1. PtTiO4 [I41md], holes: HSE06 + spin-orbit coupling largest ratio of power factor to scattering time at 300 K 11 ×10¹⁰ W/(m K² s), largest ratio of power factor to scattering time at 600 K 21 ×10¹⁰ W/(m K² s), largest ratio of power factor to scattering time at 900 K 26 ×10¹⁰ W/(m K² s)
2. CaO [P63/mmc]: r2SCAN rms displacement of Ca along c at 298 K 0.072 Å, square root of the mean-square displacement (MSD) of Ca along an axis normal to c at 298 K 0.070 Å, rms displacement of O along c at 298 K 0.076 Å, square root of the mean-square displacement (MSD) of O along an axis normal to c at 298 K 0.079 Å
3. ScInS3 [Cmc21]: r²SCAN+rVV10 and r²SCAN elastic modulus c44 7.5 GPa, elastic modulus c55 27.1 GPa, elastic modulus c66 15.2 GPa
4. CuPtO2 [Pmna], at 300 K: r2SCAN median mean free path of heat carriers 200 nm, median group velocity v_g of the heat carriers 2.5 km s⁻¹, median heat-carrier lifetime 70 ps
5. La3Ge3Cl2 [C2/m]: r²SCAN + spin-orbit coupling (remark: The undoped crystal's own electrons and holes change the coefficient by 10 μV/K or more up to 10²¹ per cm³ at 300 K, up to 10²¹ at 600 K and up to 10²¹ at 900 K, and the second set's often at heavier doping and lower temperature too. Those values, of which some even have their sign reversed, hang on the overlap, and on giving electrons and holes the same relaxation time. r2SCAN can close a real gap. HSE06 gives these bands no gap) intrinsic thermopower at 300 K -10 μV/K, intrinsic thermopower at 600 K -20 μV/K, intrinsic thermopower at 900 K -32 μV/K
6. β-Y2NCl3, at 300 K: r2SCAN median mean free path of heat carriers 23 nm, median group velocity v_g of the heat carriers 2.4 km s⁻¹, median heat-carrier lifetime 8.9 ps
7. Sr2VN3 [Cmce], holes: HSE06 + spin-orbit coupling S at carrier concentration 1e+18 cm⁻³ and T = 900 K 716 μV/K, S at carrier concentration 1e+19 cm⁻³ and T = 900 K 518 μV/K, S at carrier concentration 1e+20 cm⁻³ and T = 900 K 321 μV/K, S at carrier concentration 1e+21 cm⁻³ and T = 900 K 135 μV/K
8. La3ScO6 [Cmc21]: HSE06 ε_inf 3.84, RI 1.96, optical birefringence 0.020, reflectance R (hν < E_g) 0.105, optical polarizability 18.9 Å³ per formula unit
9. Ba2MgBi2 [Cmc21]: r²SCAN+rVV10 mean Ba on-site force constant 55 N/m, mean Mg on-site force constant 54 N/m, mean Bi on-site force constant 68 N/m
10. CuAuSn [I4/mmm]: r2SCAN intrinsic resistivity at 300 K 11.0 uOhm cm
11. zinc difluoride (ZnF2) [Pbcn], electrons: r²SCAN + spin-orbit coupling S at carrier concentration 1e+18 cm⁻³ and T = 600 K -479 μV/K, S at carrier concentration 1e+19 cm⁻³ and T = 600 K -284 μV/K, S at carrier concentration 1e+20 cm⁻³ and T = 600 K -113 μV/K
12. Sc2V4O9 [P2/c]: r²SCAN+U distance between the nearest vanadium and oxygen atoms 1.94 Å, distance between the nearest scandium and oxygen atoms 2.02 Å
13. HgCdTe2 [P3m1], electrons: HSE06 + spin-orbit coupling S at carrier concentration 1e+18 cm⁻³ and T = 900 K -188 μV/K, S at carrier concentration 1e+19 cm⁻³ and T = 900 K -117 μV/K
14. CsUO3Cl [P21/m], at 300 K: r2SCAN κ_lat 1.0 W/(m K), κ_L (isotopically pure) 1.0 W/(m K), lattice thermal conductivity at a grain size of 100 nm 0.93 W/(m K), phonon thermal diffusivity D_ph 0.68 mm²/s, C_V 1.52 MJ/(m³ K), heat-capacity-weighted mean anharmonic linewidth relative to frequency (%) 4.9
15. zinc iodate (Zn(IO3)2) [P21]: r2SCAN (remark: signs depend on the cell's orientation) Pockels coefficient r22 -7.96 pm/V, Pockels coefficient r43 -6.02 pm/V, Pockels coefficient r61 -5.35 pm/V, Pockels coefficient r32 -5.06 pm/V, Pockels coefficient r12 -4.10 pm/V, Pockels coefficient r63 -0.58 pm/V
16. bismuth(III) oxide (Bi2O3) [P21/c], holes: r²SCAN + spin-orbit coupling S at carrier concentration 1e+18 cm⁻³ and T = 900 K 732 μV/K, S at carrier concentration 1e+19 cm⁻³ and T = 900 K 534 μV/K, S at carrier concentration 1e+20 cm⁻³ and T = 900 K 335 μV/K, S at carrier concentration 1e+21 cm⁻³ and T = 900 K 138 μV/K
17. Sr4Fe4O11 [Cmmm]: r²SCAN+U root-mean-square displacement of Sr along one axis at 0 K 0.040 Å, root-mean-square displacement of Fe along one axis at 0 K 0.036 Å, root-mean-square displacement of O along one axis at 0 K 0.059 Å
18. Ba2Ca2SbAsO [I4mm]: r²SCAN+rVV10 (remark: without LO-TO splitting) top zone-centre optical mode 302 cm-1
19. BiCdO2Cl [P21/m], at 300 K: r²SCAN+rVV10 median mean free path of heat carriers 16 nm, median group velocity v_g of the heat carriers 1.8 km s⁻¹, median heat-carrier lifetime 8.8 ps
20. Cd2Zn2Te3Se [C2], at 300 K: r²SCAN+rVV10 third- to second-order force ratio F_3/F_2 in percent at classical thermal displacements 23, percentage contribution of four-phonon processes to the scattering of heat-carrying phonons 18, Wigner coherence term as a percentage of total κ_L 2
21. Ti3O [P-31c], at 300 K: r2SCAN median mean free path of heat carriers 45 nm, median group velocity v_g of the heat carriers 4.1 km s⁻¹, median heat-carrier lifetime 11 ps
22. monoclinic wolframite-type copper(II) tungstate, at 300 K: r2SCAN third- to second-order force ratio F_3/F_2 in percent at classical thermal displacements 14, percentage contribution of four-phonon processes to the scattering of heat-carrying phonons 8, Wigner coherence term as a percentage of total κ_L 4
23. InSbSe3 [Pnma]: r²SCAN+rVV10 formation energy per atom -0.49 eV/atom
24. Ba2Sr3CaTe6 [C2/m]: r²SCAN+rVV10 and r²SCAN band center of the strongest IR absorption 125 cm-1, intensity of the strongest infrared line 344 km/mol, sum of infrared (IR) band intensities 2069 km/mol, maximum polar-mode LO frequency ω_LO 175 cm-1